Compound  Symmetry  Case  Functional  Result
Sc5NCl8  C2/m, no. 12  -  DFT (r2SCAN)  d_NN(Sc–N) 2.17 Å; d_NN(Sc–Cl) 2.53 Å
InSbTe3  P21/m, no. 11  -  r²SCAN+rVV10  atomic volume 32 Å^3/atom
La2ZnSe4  Fd-3m, no. 227  -  r²SCAN and r²SCAN+rVV10  ε_inf 6.72; ε_ionic 10.9; n 2.59; birefringence Δn 0.000; reflectivity below the band gap 0.197; electronic contribution to the polarizability 32.9 Å³ per formula unit
Zr3O3N2  Cm  -  DFT (r2SCAN)  average Zr vibrational frequency ω_av 226 cm^-1; average O vibrational frequency ω_av 415 cm^-1; average N vibrational frequency ω_av 536 cm^-1
half-Heusler YPdSb  F-43m, no. 216  positive charge carriers (holes)  HSE06+SOC  Seebeck coefficient S at T = 300 K and doping concentration 1e+18 cm⁻³ 350 μV/K; Seebeck coefficient S at T = 300 K and doping concentration 1e+19 cm⁻³ 169 μV/K; Seebeck coefficient S at T = 300 K and doping concentration 1e+20 cm⁻³ 53 μV/K
CuCdGaS3  Cm, no. 8  evaluated at temperature T = 600 K  DFT (r2SCAN)  phonon frequency below which 50% of the heat is carried for a grain size of 100 nm 44 cm^-1; phonon frequency below which 90% of the heat is carried for a grain size of 100 nm 101 cm^-1
InGeAsS  P3m1, no. 156  evaluated at temperature T = 300 K  r²SCAN+rVV10  κ_L 15 W/(m K); lattice thermal conductivity without isotope scattering 15 W/(m K); lattice thermal conductivity at a crystallite size of 100 nm 7.9 W/(m K); lattice component of thermal diffusivity 9.7 mm²/s; volumetric heat capacity at constant volume 1.52 MJ/(m³ K); heat-capacity-weighted phonon–phonon linewidth in per cent of frequency 0.58
MgNiCoF6  P-31c  at 300 K  r²SCAN+U  κ_L along a 8.6 W/(m K); κ_lat (b axis) 8.6 W/(m K); phonon thermal conductivity parallel to c 7.5 W/(m K)